Simulation summary

1. tetragonal Pt2Al (space group I4/mmm): r2SCAN cell volume per atom 15 A^3/atom
2. rhombohedral Mg20Zn7Mn8O35 (space group R-3), H_i: r2SCAN binding energy of an extra hydrogen atom to the host lattice -2.32 eV, ΔV on adding one H atom 3.0 Å3, change in total magnetic moment of the cell on adding one H atom 1 μB
3. tetragonal Sr2MgO2Cl2 (space group I4/mmm): r²SCAN+rVV10 formation energy per atom -3.0 eV/atom
4. triclinic Ca5Lu5Co2Ni14GaSi3 (space group P-1): r2SCAN cell volume per atom 15 A^3/atom